Simulation summary

MgHf3Pd4 (P4/mmm), neutral N_i, 32 atoms per supercell; AM05; N(E) within ~0.4 eV of E_F 0.757 states/eV per atom
V2W7 (P-3m1), Re substituting for W (next to 1 V and 7 W), 1 in 28; hybrid DFT (HSE06); N(E) within ~0.4 eV of E_F 0.341 states/eV per atom
Nb9AlB17 (Cm), middle one of the dopant pairs; DFT (r2SCAN); N(E) within ~0.4 eV of E_F 0.336 states/eV per atom; energy of the pair relative to the two isolated defects -0.470 eV
LiNb4O6 (Pmmm), neutral Li-on-Nb antisite (site 3 of 3), 33-atom cell; DFT-PBEsol (remark: doubtful: the average over energy may be far from the value at the Fermi level itself, and can even change the other way); N(E) within ~0.4 eV of E_F 0.213 states/eV per atom
Au3CuSn4 (P-3m1), neutral v_Au (site 3 of 4), 48 atoms per supercell; hybrid DFT (HSE06); N(E) within ~0.4 eV of E_F 0.314 states/eV per atom
PdAu6Sn (P-6m2), Pb substituting for Sn, 1 in 6; DFT (LDA); N(E) within ~0.4 eV of E_F 0.325 states/eV per atom
beta-tungsten monoboride; hybrid DFT (HSE06); N(E) within ~0.4 eV of E_F 0.312 states/eV per atom
MoP (molybdenum phosphide) (P3m1), Cu_Mo, 1/18 substitution; DFT (r2SCAN); N(E) within ~0.4 eV of E_F 0.366 states/eV per atom
BaTeSe2 (P4mm), Rb_Ba, 1/8 substitution; r²SCAN+SOC; N(E) within ~0.4 eV of E_F 0.248 states/eV per atom
D88 pentavanadium trisilicide, Ti_V (15-fold site), 1/20 substitution; r²SCAN+rVV10 (remark: doubtful); N(E) within ~0.4 eV of E_F 0.695 states/eV per atom
Ca2MgRuO6 (C2/m), Li substituting for Mg, 1 in 4; r²SCAN+rVV10; N(E) within ~0.4 eV of E_F 0.296 states/eV per atom; spin polarization around the Fermi energy 96.49 %; cell spin magnetic moment 7 μ_B; maximum local spin moment 1.065 μ_B
Zr2ZnIn (P4/mmm), neutral In interstitial, 32-atom cell; HISS (remark: doubtful: a label or description may not fit the structure that was computed); N(E) within ~0.4 eV of E_F 0.566 states/eV per atom
Hf4SiC2 (P2_1/m); DFT (r2SCAN); N(E) within ~0.4 eV of E_F 0.366 states/eV per atom
Ca4Ga8SnGe3 (I4/mmm); AM05; N(E) within ~0.4 eV of E_F 0.439 states/eV per atom
Ag8Al3 (C2/m); DFT (r2SCAN); N(E) within ~0.4 eV of E_F 0.255 states/eV per atom
V11Ir (C2/m), neutral Va_V (site 1 of 5), 24 atoms per supercell; hybrid DFT (HSE06); N(E) within ~0.4 eV of E_F 0.935 states/eV per atom
Y4P3Se (I4/mmm); DFT (LDA); N(E) within ~0.4 eV of E_F 0.228 states/eV per atom
HfFeNiSi2 (I-4m2), Sb_Si, 1/10 substitution; hybrid DFT (HSE06); N(E) within ~0.4 eV of E_F 0.324 states/eV per atom
Y2Cu2Te (P-6m2); rVV10; N(E) within ~0.4 eV of E_F 0.645 states/eV per atom
MoIrSi (Pnma); optB86b-vdW; N(E) within ~0.4 eV of E_F 0.709 states/eV per atom
Zr2Rh2Au (P4/mbm), Ti_Zr, 1/12 substitution; DFT-PBEsol; N(E) within ~0.4 eV of E_F 0.693 states/eV per atom
SrCu2O3 (Cmmm), P substituting for O (6-fold site), 1 in 18; hybrid DFT (HSE06); N(E) within ~0.4 eV of E_F 0.216 states/eV per atom
FeRh2S4 (I4_1/amd), Br_S, 1/16 substitution; DFT-PBEsol (remark: doubtful); N(E) within ~0.4 eV of E_F 0.543 states/eV per atom; cell spin magnetic moment 0.059 μ_B; maximum local spin moment 1.299 μ_B
TiIrGe (P-62c), Hf_Ti, 1/12 substitution; DFT (r2SCAN); N(E) within ~0.4 eV of E_F 0.367 states/eV per atom